Calculated properties

Q: What does r²SCAN+rVV10 give for Ca9Sn3Si4O16I8 in P1, No. 1?
A: The mass per unit volume is 4.46 g cm⁻³, the energy relative to competing phases is 28 meV atom⁻¹ and the cohesive energy Ec is 5.26 eV per atom.

Task: estimate the Boltzmann equation in PET-OMat, on a structure that the potential relaxed and DFT didn't result for NaVO2 in R-3m, No. 166 (temperature: 300).
Answer: wave-like tunneling fraction of κL at room temperature from the Boltzmann transport equation with a machine learning potential 3.18 %, MLIP-BTE ratio of four-phonon to total scattering for heat-conducting modes at room temperature 10.1 %, MFP below which phonons contribute 50% of κ_lat at room temperature (ML potential, BTE) 9.4 nm, κL along a at room temperature (MLIP, BTE) 11.79 W/(m K), κ_lat along the b axis at room temperature from the phonon Boltzmann equation with a machine-learned potential 11.79 W/(m K) and c-axis lattice thermal conductivity at room temperature from the Boltzmann transport equation with a machine-learned potential 5.89 W/(m K)

Task: estimate the DFT (PBEsol) result for TiAu3 in I4/mmm, No. 139.
Answer: ΔEf -0.33 eV per atom

Task: estimate the hybrid DFT (HSE06) result for CaPt2O5 in Cmcm, No. 63.
Answer: ΔEf -1.13 eV per atom

Q: What does DFT (r2SCAN) give for NaBaNb2O5N in Cm, No. 8?
A: The calculated direct gap Eg^dir is 2.29 eV.

Q: What does DFT (r2SCAN) give for BiGaO3 in Cmc21, No. 36?
A: The mass per unit volume is 8.34 g cm⁻³ and the cohesive energy Ec is 4.40 eV per atom.

Q: What does Boltzmann equation in PET-MAD, on a structure that the potential relaxed and DFT didn't give for CaYSbTe in P4/mmm, No. 123 (temperature: 300)?
A: The average κL at room temperature (MLIP, BTE) is 8.11 W/(m K), the lattice thermal conductivity (LTC) along the highest-LTC direction, MLFF-based BTE, 300 K is 8.36 W/(m K), the lowest directional lattice thermal conductivity at room temperature from the Boltzmann transport equation with a machine-learning interatomic potential is 7.62 W/(m K), the max/min LTC anisotropy at room temperature (MLIP-BTE) is 1.10, the κL,avg (300 K, isotopically pure, BTE, MLIP) is 8.25 W/(m K) and the average phonon linewidth as a percentage of frequency at room temperature from a BTE calculation with a machine learning potential (MLP) is 1.48 %.

Task: estimate the DFT (r2SCAN) result for CuTaW2Te6 in Cmc21, No. 36.
Answer: mass per unit volume 9.18 g cm⁻³ and cohesive energy Ec 4.28 eV per atom

Task: estimate the DFT (r2SCAN) result for Na3Mo4O12 in Im-3, No. 204.
Answer: ΔEf -2.18 eV per atom

Q: What does strained cells' levels (r²SCAN, without spin-orbit coupling) give for MgTe2 in Pbca (temperature: 600, bands: hse06, carriers: holes, doping: 19)?
A: The valence-band deformation potential is 1.6 eV.

Task: estimate the r²SCAN+rVV10 result for TlBi3Te2I6 in R-3m, No. 166.
Answer: mass per unit volume 5.98 g cm⁻³, energy relative to competing phases 80 meV atom⁻¹ and cohesive energy Ec 2.40 eV per atom

Task: estimate the DFT (PBEsol) result for a (107)-oriented Ti2W3Mo5Re4 surface in P4/mmm, No. 123.
Answer: work function Φ 4.75 eV

Q: What does hybrid DFT (HSE06) give for NiPt(CN)6 in Fm-3m, No. 225?
A: The calculated band-gap energy is 6.11 eV.

Q: What does DFT (PBEsol) give for CaGdCoNi3 in R3m, No. 160?
A: The phonon-limited resistivity along the most conductive direction at room temperature is 39.23 μΩ cm, the average phonon-limited current spin polarization is 16 %, the abs(mean current spin polarization), e–ph scattering only is 16 % and the maximum spin polarization of the phonon-limited current over all directions is 19 %.

Task: estimate the HSE06+D3 result for AsTeI in R3m.
Answer: electronic contribution to the dielectric constant 14.62, lowest optical phonon frequency ω_opt(Γ) 78 cm-1 and ω_max(Γ) with LO–TO splitting 239 cm-1

Q: What does hybrid DFT (HSE06) give for Y2GeO5 in Pnma (temperature: 300)?
A: The c-axis κl at room temperature obtained by solving the BTE at the HSE06 level is 6.32 W/(m K).

Q: What does Boltzmann equation in the hybrid HSE06 give for SrCrF4 in I4/mcm, No. 140?
A: The HSE06 BTE fraction of phonon thermal conductivity arising from intermode tunneling at room temperature is 9.03 % and the HSE06 average phonon linewidth-to-frequency ratio at room temperature is 3.4 %.

Q: What does linear response in r²SCAN give for Hf6Se2S in P-3m1, No. 164?
A: The electron-phonon coupling constant λ (r2SCAN) is 0.32.

Task: estimate the r²SCAN+rVV10 result for Nd2ScInO6 in P31m, No. 157.
Answer: ΔEf -3.28 eV per atom

Task: estimate the DFT (r2SCAN) result for a (0001)-oriented CsHg2AlSe4 surface in P3121, No. 152 (remark: perhaps lowered by a distortion).
Answer: surface energy γ 0.37 J m-2

Q: What does DFT (PBEsol) give for Ca4ZnSi7 in P-6m2?
A: The Allen–Dynes logarithmic average frequency is 15.4 meV, the defect-free London length λL is 64 nm, the ξ0 (clean limit) is 69 nm, the relative spread of the superconducting gap Δk across the Fermi surface is 42 % and the λ × mean-squared phonon energy is 412 meV².

Task: estimate the Boltzmann equation in the hybrid HSE06 result for CsRb2GaOS2 in P21/c, No. 14 (temperature: 300).
Answer: κl,avg (HSE06, T = 300 K) 0.37 W/(m K), lowest directional lattice thermal conductivity at room temperature from the Boltzmann transport equation with HSE06 0.33 W/(m K), max/min LTC anisotropy at room temperature (DFT-HSE06 + BTE) 1.21, average phonon broadening relative to mode frequency at room temperature from the BTE with the HSE06 hybrid functional 7.49 % and HSE06 BTE fraction of phonon thermal conductivity arising from intermode tunneling at room temperature 49.74 %

Task: estimate the Boltzmann equation in PET-MAD, on a structure that the potential relaxed and DFT didn't result for CdPtO3 in Cmcm, No. 63 (temperature: 300).
Answer: average κL at room temperature (MLIP, BTE) 14.58 W/(m K), lattice thermal conductivity (LTC) along the highest-LTC direction, MLFF-based BTE, 300 K 25.70 W/(m K), lowest directional lattice thermal conductivity at room temperature from the Boltzmann transport equation with a machine-learning interatomic potential 4.90 W/(m K), max/min LTC anisotropy at room temperature (MLIP-BTE) 5.25, κL,avg (300 K, isotopically pure, BTE, MLIP) 14.88 W/(m K) and average phonon linewidth as a percentage of frequency at room temperature from a BTE calculation with a machine learning potential (MLP) 0.99 %

Task: estimate the DFT (r2SCAN) result for a (101)-oriented TaReB surface in Ima2, No. 46.
Answer: surface energy γ 3.21 J m-2